r2SCAN + T-matrix and Boltzmann transport predicts that the Au_i defect in 3C-SiC (+1 charge state, 1 × 10²⁰ defects per cm³, excluding phonon scattering by free carriers) (remark: this method missed its lab check on dopants that give free carriers; the defect's scattering is probably a little low) has a phonon thermal conductivity at 300 K including only the defect's force-constant perturbation and not its mass of 268 W/mK.